First-principles data

Q: What does r2SCAN+rVV10 give for N2H9AsO4 (space group #14)?
A: The electron effective mass m* is 0.51 m₀.

Task: estimate the r2SCAN+rVV10 result for BaAg2SnSe4 (space group Ama2).
Answer: electron effective mass m* 0.20 m₀